With CCSD(T)//ωB97X-D3(BJ), we obtain for the gas-phase dissociative electron attachment e⁻ + Ti(vinyl)4 → Ti(vinyl)3 + C2H3⁻ (remark: not checked against measurements) a thermodynamic threshold (T = 0 K) of 2.09 eV.
Calculations on the gas-phase dissociative electron attachment e⁻ + Ni(CO)3(OH2) → Ni(CO)3⁻ + H2O with CCSD(T)//ωB97X-D3(BJ) (remark: not checked against measurements; some of this molecule's thresholds have a large triples correction) yield a thermodynamic threshold (T = 0 K) of -0.73 eV.
Calculations on the reaction Ta(SH)5(g) + e⁻ → Ta(SH)4⁻(g) + SH(g) with CCSD(T)//ωB97X-D3(BJ) (remark: not checked against measurements; a ground state's spin is unsure) yield a thermodynamic threshold (T = 0 K) of 1.09 eV.
Calculations on the gas-phase ion-pair formation e⁻ + CoCp(CO)(OH2) → CoCp(OH2)⁻ (rearranged) + CO⁺ + e⁻ with B2GP-PLYP-D3(BJ)//ωB97X-D3(BJ) (remark: not checked against measurements; a ground state's spin is unsure; spin-contaminated) yield a thermodynamic threshold (T = 0 K) of 14.15 eV.
With PBE0-D3(BJ)//ωB97X-D3(BJ), we obtain for the gas-phase dissociative ionization e⁻ + Mg(OH)(acac) → Mg(acac)⁺ + OH + 2 e⁻ (acac: acetylacetonato) (remark: not checked against measurements) a thermodynamic threshold (T = 0 K) of 10.69 eV.
With r2SCAN-D4//ωB97X-D3(BJ), we obtain for the gas-phase ion-pair formation e⁻ + LaCp2(SH) → LaCp2⁺ + SH⁻ + e⁻ (remark: not checked against measurements) a thermodynamic threshold (T = 0 K) of 6.42 eV.
With r2SCAN-D4//ωB97X-D3(BJ), we obtain for the gas-phase dissociative ionization e⁻ + SbMe2(NEt2) → SbMe(NEt2)⁺ + CH3 + 2 e⁻ (remark: not checked against measurements) a thermodynamic threshold (T = 0 K) of 8.40 eV.
Calculations on the gas-phase dissociative electron attachment e⁻ + CoCp(CO)(CNMe) → Co(CO)(CNMe)⁻ + Cp (CNMe: methyl isocyanide) with PBE0-D3(BJ)//ωB97X-D3(BJ) (remark: not checked against measurements; the double hybrid and the other functionals disagree; a ground state's spin is unsure) yield a thermodynamic threshold (T = 0 K) of 2.52 eV.
Calculations on the gas-phase dissociative ionization e⁻ + SiEt(NMe2) → SiEt + NMe2⁺ (rearranged) + 2 e⁻ with B2GP-PLYP-D3(BJ)//ωB97X-D3(BJ) (remark: not checked against measurements) yield a thermodynamic threshold (T = 0 K) of 9.73 eV.
With r2SCAN-D4//ωB97X-D3(BJ), we obtain for the gas-phase dissociative electron attachment e⁻ + MnCp(CO)(N2) → Mn(CO)(N2)⁻ + Cp (remark: not checked against measurements; a ground state's spin is unsure) a thermodynamic threshold (T = 0 K) of 2.77 eV.
With CCSD(T)//ωB97X-D3(BJ), we obtain for the electron-impact fragmentation of TaCl5(OH2) gas into the anion TaCl5⁻ and the cation H2O⁺ (remark: not checked against measurements) a thermodynamic threshold (T = 0 K) of 10.68 eV.
With PBE0-D3(BJ)//ωB97X-D3(BJ), we obtain for the gas-phase ion-pair formation e⁻ + CrCpF → CrF⁺ + Cp⁻ + e⁻ (remark: not checked against measurements) a thermodynamic threshold (T = 0 K) of 9.51 eV.
Calculations on the gas-phase dissociative ionization e⁻ + BCl2(NMe2) → BCl2 + NMe2⁺ (rearranged) + 2 e⁻ with CCSD(T)//ωB97X-D3(BJ) (remark: not checked against measurements) yield a thermodynamic threshold (T = 0 K) of 11.14 eV.
With CCSD(T)//ωB97X-D3(BJ), we obtain for the gas-phase dissociative electron attachment e⁻ + Si(nBu)F3 → SiF3⁻ + nBu (remark: not checked against measurements) a thermodynamic threshold (T = 0 K) of 1.86 eV.
Calculations on the gas-phase dissociative electron attachment e⁻ + Mg(NH2)(NHtBu) → Mg(NH2) + NHtBu⁻ with B2GP-PLYP-D3(BJ)//ωB97X-D3(BJ) (remark: not checked against measurements) yield a thermodynamic threshold (T = 0 K) of 2.60 eV.
Calculations on the gas-phase ion-pair formation e⁻ + SnH2(NMe2) → SnH2⁻ + NMe2⁺ (rearranged) + e⁻ with CCSD(T)//ωB97X-D3(BJ) (remark: not checked against measurements) yield a thermodynamic threshold (T = 0 K) of 6.18 eV.